Calculated properties

Q: What does AMSET without the carriers' screening of phonons (r2SCAN's bands fitted to HSE06's, with spin-orbit coupling) give for Cd2TeS (No. 160)?
A: The Fröhlich scattering fraction for electrons in the impurity-free crystal at 900 K is 96 %, the AMSET n-type PF_best/PF_worst at 900 K and the optimal doping for the best axis is 1.1, the (S²σ)_max along the best-performing axis (n-type, T = 900 K, AMSET) is 4.9 μW/(cm K²), the electrical conductivity at an electron concentration of 10¹⁹ cm⁻³ and 900 K (AMSET) is 94 S/cm and the electron mobility at n = 10¹⁹ cm⁻³ and 900 K (AMSET) is 58 cm² V⁻¹ s⁻¹.

Q: What does AMSET without the carriers' screening of phonons (r2SCAN's bands fitted to HSE06's, with spin-orbit coupling) give for MgBe2Se3 (No. 9)?
A: The Fröhlich scattering fraction for electrons in the impurity-free crystal at 900 K is 97 %, the AMSET n-type PF_best/PF_worst at 900 K and the optimal doping for the best axis is 1.3, the (S²σ)_max along the best-performing axis (n-type, T = 900 K, AMSET) is 15.3 μW/(cm K²), the electrical conductivity at an electron concentration of 10¹⁹ cm⁻³ and 900 K (AMSET) is 33 S/cm and the electron mobility at n = 10¹⁹ cm⁻³ and 900 K (AMSET) is 21 cm² V⁻¹ s⁻¹.

Task: estimate the AMSET without the carriers' screening of phonons (r2SCAN's bands fitted to HSE06's, with spin-orbit coupling) result for W3TeO12 (No. 1).
Answer: Fröhlich scattering fraction for electrons in the impurity-free crystal at 900 K 95 %, AMSET n-type PF_best/PF_worst at 900 K and the optimal doping for the best axis 2.6, (S²σ)_max along the best-performing axis (n-type, T = 900 K, AMSET) 4.5 μW/(cm K²), electrical conductivity at an electron concentration of 10¹⁹ cm⁻³ and 900 K (AMSET) 9 S/cm and electron mobility at n = 10¹⁹ cm⁻³ and 900 K (AMSET) 5 cm² V⁻¹ s⁻¹

Task: estimate the AMSET without the carriers' screening of phonons (r2SCAN's bands fitted to HSE06's, with spin-orbit coupling) result for La(CN2)Br (P21/m).
Answer: Fröhlich scattering fraction for electrons in the impurity-free crystal at 900 K 98 %, AMSET n-type PF_best/PF_worst at 900 K and the optimal doping for the best axis 2.4, (S²σ)_max along the best-performing axis (n-type, T = 900 K, AMSET) 5.7 μW/(cm K²), electrical conductivity at an electron concentration of 10¹⁹ cm⁻³ and 900 K (AMSET) 2 S/cm and electron mobility at n = 10¹⁹ cm⁻³ and 900 K (AMSET) 1 cm² V⁻¹ s⁻¹

Q: What does AMSET without the carriers' screening of phonons (r2SCAN's bands fitted to HSE06's, with spin-orbit coupling) give for Ba2AgScO4 (No. 123)?
A: The Fröhlich scattering fraction for electrons in the impurity-free crystal at 900 K is 98 %, the AMSET n-type PF_best/PF_worst at 900 K and the optimal doping for the best axis is 3.6, the (S²σ)_max along the best-performing axis (n-type, T = 900 K, AMSET) is 4.6 μW/(cm K²), the electrical conductivity at an electron concentration of 10¹⁹ cm⁻³ and 900 K (AMSET) is 2 S/cm and the electron mobility at n = 10¹⁹ cm⁻³ and 900 K (AMSET) is 1 cm² V⁻¹ s⁻¹.

Q: What does AMSET without the carriers' screening of phonons (r2SCAN's bands fitted to HSE06's, with spin-orbit coupling) give for MgCdZn2Te4 (No. 82) (temperature: 900, bands: hse06, carriers: electrons, doping: 19)?
A: The Fröhlich scattering fraction for electrons in the impurity-free crystal at 900 K is 93 %, the electron POP scattering rate at 900 K (undoped crystal) is 96.7 per ps, the electrical conductivity at an electron concentration of 10¹⁹ cm⁻³ and 900 K (AMSET) is 125 S/cm and the AMSET-predicted Seebeck coefficient α at 900 K for 10¹⁹ cm⁻³ electron doping is -201 μV/K.

Task: estimate the AMSET without the carriers' screening of phonons (r2SCAN's bands fitted to HSE06's, with spin-orbit coupling) result for Sr5Bi2O2 (No. 123).
Answer: Fröhlich scattering fraction for electrons in the impurity-free crystal at 900 K 98 %, AMSET n-type PF_best/PF_worst at 900 K and the optimal doping for the best axis 4.6, (S²σ)_max along the best-performing axis (n-type, T = 900 K, AMSET) 8.2 μW/(cm K²), electrical conductivity at an electron concentration of 10¹⁹ cm⁻³ and 900 K (AMSET) 32 S/cm and electron mobility at n = 10¹⁹ cm⁻³ and 900 K (AMSET) 20 cm² V⁻¹ s⁻¹

Task: estimate the AMSET without the carriers' screening of phonons (r2SCAN's bands fitted to HSE06's, with spin-orbit coupling) result for Mg2PbGeP4 (I-4).
Answer: Fröhlich scattering fraction for electrons in the impurity-free crystal at 900 K 93 %, AMSET n-type PF_best/PF_worst at 900 K and the optimal doping for the best axis 1.7, (S²σ)_max along the best-performing axis (n-type, T = 900 K, AMSET) 18.0 μW/(cm K²), electrical conductivity at an electron concentration of 10¹⁹ cm⁻³ and 900 K (AMSET) 42 S/cm and electron mobility at n = 10¹⁹ cm⁻³ and 900 K (AMSET) 26 cm² V⁻¹ s⁻¹

Task: estimate the AMSET without the carriers' screening of phonons (r2SCAN's bands fitted to HSE06's, with spin-orbit coupling) result for MgCd7O8 (No. 156).
Answer: Fröhlich scattering fraction for electrons in the impurity-free crystal at 900 K 86 %, AMSET n-type PF_best/PF_worst at 900 K and the optimal doping for the best axis 1.0, (S²σ)_max along the best-performing axis (n-type, T = 900 K, AMSET) 4.3 μW/(cm K²), electrical conductivity at an electron concentration of 10¹⁹ cm⁻³ and 900 K (AMSET) 51 S/cm and electron mobility at n = 10¹⁹ cm⁻³ and 900 K (AMSET) 32 cm² V⁻¹ s⁻¹

Q: What does AMSET without the carriers' screening of phonons (r2SCAN's bands fitted to HSE06's, with spin-orbit coupling) give for Al8SbAs7 (No. 216)?
A: The Fröhlich scattering fraction for electrons in the impurity-free crystal at 900 K is 96 %, the AMSET n-type PF_best/PF_worst at 900 K and the optimal doping for the best axis is 1.0, the (S²σ)_max along the best-performing axis (n-type, T = 900 K, AMSET) is 27.4 μW/(cm K²), the electrical conductivity at an electron concentration of 10¹⁹ cm⁻³ and 900 K (AMSET) is 98 S/cm and the electron mobility at n = 10¹⁹ cm⁻³ and 900 K (AMSET) is 61 cm² V⁻¹ s⁻¹.

Q: What does AMSET without the carriers' screening of phonons (r2SCAN's bands fitted to HSE06's, with spin-orbit coupling) give for La2Mo3O12 (C2/c)?
A: The Fröhlich scattering fraction for electrons in the impurity-free crystal at 900 K is 98 %, the AMSET n-type PF_best/PF_worst at 900 K and the optimal doping for the best axis is 2.9, the (S²σ)_max along the best-performing axis (n-type, T = 900 K, AMSET) is 1.1 μW/(cm K²), the electrical conductivity at an electron concentration of 10¹⁹ cm⁻³ and 900 K (AMSET) is 0.00 S/cm and the electron mobility at n = 10¹⁹ cm⁻³ and 900 K (AMSET) is 0.0 cm² V⁻¹ s⁻¹.

Task: estimate the AMSET without the carriers' screening of phonons (r2SCAN's bands fitted to HSE06's, with spin-orbit coupling) result for CdGaPS (R3m).
Answer: Fröhlich scattering fraction for electrons in the impurity-free crystal at 900 K 93 %, AMSET n-type PF_best/PF_worst at 900 K and the optimal doping for the best axis 1.3, (S²σ)_max along the best-performing axis (n-type, T = 900 K, AMSET) 10.4 μW/(cm K²), electrical conductivity at an electron concentration of 10¹⁹ cm⁻³ and 900 K (AMSET) 140 S/cm and electron mobility at n = 10¹⁹ cm⁻³ and 900 K (AMSET) 88 cm² V⁻¹ s⁻¹

Q: What does AMSET without the carriers' screening of phonons (r2SCAN's bands fitted to HSE06's, with spin-orbit coupling) give for InGeO3 (No. 162)?
A: The Fröhlich scattering fraction for electrons in the impurity-free crystal at 900 K is 97 %, the AMSET n-type PF_best/PF_worst at 900 K and the optimal doping for the best axis is 1.3, the (S²σ)_max along the best-performing axis (n-type, T = 900 K, AMSET) is 3.2 μW/(cm K²), the electrical conductivity at an electron concentration of 10¹⁹ cm⁻³ and 900 K (AMSET) is 28 S/cm and the electron mobility at n = 10¹⁹ cm⁻³ and 900 K (AMSET) is 18 cm² V⁻¹ s⁻¹.

Task: estimate the AMSET without the carriers' screening of phonons (r2SCAN's bands fitted to HSE06's, with spin-orbit coupling) result for La(CN2)F (No. 63).
Answer: Fröhlich scattering fraction for electrons in the impurity-free crystal at 900 K 100 %, AMSET n-type PF_best/PF_worst at 900 K and the optimal doping for the best axis 1.7, (S²σ)_max along the best-performing axis (n-type, T = 900 K, AMSET) 2.9 μW/(cm K²), electrical conductivity at an electron concentration of 10¹⁹ cm⁻³ and 900 K (AMSET) 4 S/cm and electron mobility at n = 10¹⁹ cm⁻³ and 900 K (AMSET) 3 cm² V⁻¹ s⁻¹

Q: What does AMSET without the carriers' screening of phonons (r2SCAN's bands fitted to HSE06's, with spin-orbit coupling) give for Mg2SnGeN4 (No. 31)?
A: The Fröhlich scattering fraction for electrons in the impurity-free crystal at 900 K is 92 %, the AMSET n-type PF_best/PF_worst at 900 K and the optimal doping for the best axis is 1.4, the (S²σ)_max along the best-performing axis (n-type, T = 900 K, AMSET) is 5.4 μW/(cm K²), the electrical conductivity at an electron concentration of 10¹⁹ cm⁻³ and 900 K (AMSET) is 66 S/cm and the electron mobility at n = 10¹⁹ cm⁻³ and 900 K (AMSET) is 41 cm² V⁻¹ s⁻¹.

Task: estimate the AMSET without the carriers' screening of phonons (r2SCAN's bands fitted to HSE06's, with spin-orbit coupling) result for Mg3ZnS4 (No. 215).
Answer: Fröhlich scattering fraction for electrons in the impurity-free crystal at 900 K 96 %, AMSET n-type PF_best/PF_worst at 900 K and the optimal doping for the best axis 1.0, (S²σ)_max along the best-performing axis (n-type, T = 900 K, AMSET) 3.7 μW/(cm K²), electrical conductivity at an electron concentration of 10¹⁹ cm⁻³ and 900 K (AMSET) 35 S/cm and electron mobility at n = 10¹⁹ cm⁻³ and 900 K (AMSET) 22 cm² V⁻¹ s⁻¹

Task: estimate the AMSET without the carriers' screening of phonons (r2SCAN's bands fitted to HSE06's, with spin-orbit coupling) result for BaGe2O5 (No. 64).
Answer: Fröhlich scattering fraction for electrons in the impurity-free crystal at 900 K 97 %, AMSET n-type PF_best/PF_worst at 900 K and the optimal doping for the best axis 2.0, (S²σ)_max along the best-performing axis (n-type, T = 900 K, AMSET) 2.6 μW/(cm K²), electrical conductivity at an electron concentration of 10¹⁹ cm⁻³ and 900 K (AMSET) 15 S/cm and electron mobility at n = 10¹⁹ cm⁻³ and 900 K (AMSET) 9 cm² V⁻¹ s⁻¹

Task: estimate the AMSET without the carriers' screening of phonons (r2SCAN's bands fitted to HSE06's, with spin-orbit coupling) result for chalcopyrite ZnSnP2 (temperature: 900, bands: hse06, carriers: electrons, doping: 19).
Answer: Fröhlich scattering fraction for electrons in the impurity-free crystal at 900 K 81 %, electron POP scattering rate at 900 K (undoped crystal) 39.3 per ps, electrical conductivity at an electron concentration of 10¹⁹ cm⁻³ and 900 K (AMSET) 163 S/cm and AMSET-predicted Seebeck coefficient α at 900 K for 10¹⁹ cm⁻³ electron doping -356 μV/K